DFT results

compound; symmetry; system; functional; remark; result
the reaction Ti(N(CH3)2)2(NH3)Cl* → Ti(N(CH3)2)2(NH2)Cl* + H* on N/Ti-terminated TiN(100); -; -; RPBE//rev-vdW-DF2; -; activation energy (Ea) relative to the adsorbed reactant state 0.92 eV
Pca2₁ ZrO2 with 6.25% Ce on the cation sites; -; (111) film, +3% biaxial strain, Zr30Ce2O64 SQS cell, homogeneous polarization switching with polar and spacer layers interchanged; DFT-LDA; "the same calculation in r2SCAN+rVV10 missed its lab check; real films switch at far lower fields"; "forward intrinsic coercive field (maximum-slope estimate from the switching path) 3.7 MV/cm; Ec (intrinsic, max. path slope, backward) 3.6 MV/cm"
c-boron nitride; -; As_{N} defect; r2SCAN meta-GGA; this charge state isn't settled; Bader charge of the As atom in charge state +2 -0.68 e
wurtzite AlN with Y on 33.3% of the cation sites; -; (0001) film at -2% biaxial strain, one quasi-random Al32Y16N48 cell; r2SCAN meta-GGA; not checked against measurements; c-axis longitudinal speed of sound under open-circuit conditions 8.21 km s⁻¹
interstitial H near the interface of Si4O5N2 on Si(001); -; 2.5 Å into the Si from interface 2, bonded to 2 Si at charge +1, bonded to 1 Si at charge -1; TASK; "one site in one model; its depth differs with its charge; the same calculation in HSE06 missed its lab check"; effective correlation energy U (negative for negative-U behavior), charge state 0 -0.22 eV
YNi4B; No. 191; r²SCAN geometry; LAK + Boltzmann transport with a constant relaxation time; "the same calculation in r2SCAN missed its lab check on Hall coefficients for a constant mean free path; a component's sign depends on the scattering that is assumed; so anisotropic that a polycrystal's value can lie far from the mean"; "weak-field ordinary Hall coefficient at 295 K with the magnetic field along the a axis 2.16 ×10⁻¹⁰ m³/C; ordinary weak-field Hall coefficient at 295 K with the field along the c axis (negative for electron-like carriers) 2.25 ×10⁻¹⁰ m³/C; orientation-averaged normal Hall coefficient at 295 K (low field, negative for n-type conduction) 2.19 ×10⁻¹⁰ m³/C"
atomic N on the Al-terminated θ-CuAl2(001) surface; -; most favorable site, 1.4 N atoms nm⁻²; rev-vdW-DF2; -; "vertical position of N above the clean surface's outermost atoms 1.06 angstrom; nearest N–Al separation 1.84 angstrom; Bader charge of the nitrogen atom -2.22 e"
clean (111) facet of Pt; -; "reaction RuCp2 → C10H9Ru* + H* (by C-H scission; RuCp2 = bis(cyclopentadienyl)ruthenium), supercell area 1.07 nm², p_gas = 10 Pa"; transition-state theory on optB88-vdW//r2SCAN+rVV10; "r2SCAN+rVV10 missed its lab check on sticking probabilities; a higher saddle may lie on the way; its electronic state is in doubt; with estimated vibrations"; "log10 of the rate constant of the reverse reaction in s⁻¹ at 250 °C 8.4; log10 of the reaction probability per impingement at T = 250 °C 0.0"
gas-phase dissociative electron attachment e⁻ + GaH2(OtBu) → GaH(OtBu)⁻ + H; -; -; CCSD(T)//ωB97X-D3(BJ); not checked against measurements; Eth (thermochemical, 0 K) 1.82 eV
β-Si3N4 (0001) with surface densities of 6.0 nm⁻² for NH2 and 6.0 nm⁻² for NH; -; "Zr atom (in C9H17N2Zr; bonded to 2 N and 5 C, and to N of the surface) of the adsorbed product of the step N-H* + ZrCp(NMe2)3 → N-Zr(C5H5)(NMe2)2* + HNMe2, surface coverage 0.67 nm⁻²"; HSE06 ΔSCF on r2SCAN+rVV10 geometries; "its lab check passed, but had no case like this; its calibration, in a metal, may not carry over; the product may have lower forms; less sure for a transition metal in a compound"; Zr 3d5/2 binding energy (referenced to the vacuum level of the adsorbate-free surface, calibrated to one measured line) 184.57 eV
scandium trialuminide; No. 221; argon trapped by the scandium vacancy, Ar coordination: 12 Al, includes vacancy creation, reference states: gaseous Ar, pure element for removed Sc; PBEsol on rescaled r2SCAN geometries; not checked against measurements; "solution energy E_sol excluding zero-point energy 5.87 eV; solution energy with zero-point vibrational energy (ZPVE) evaluated at the r2SCAN level 5.91 eV"
oxygen vacancy in amorphous indium–gallium oxide (In:Ga atomic ratio 1:1); -; -; DD-PBE0; "a learned potential made the glass; not checked against measurements"; spread (σ) between samples of the ε(+2/0) level, each charge at its own most stable site 0.12 eV